Computed values

| formula | system | theory | remark | ¹⁷O quadrupolar coupling constant C_Q [MHz] |
|---|---|---|---|---|
| InGaZnO₄ in a low-density amorphous state at 5.24 g/cm³ | O atom (bonded to 2 Ga and 1 Zn; 3.45 Å from the defect) at an O vacancy (charge +2; the missing O was bonded to 2 Ga and 1 Zn; nearest metals Ga at 1.8 Å, Ga at 2.0 Å, Zn at 2.3 Å, Zn at 3.0 Å and Zn at 3.7 Å) | HSE06 on r2SCAN geometries | such values missed their lab check; a learned potential made the glass; includes a lasting rearrangement of the glass | -5.55 |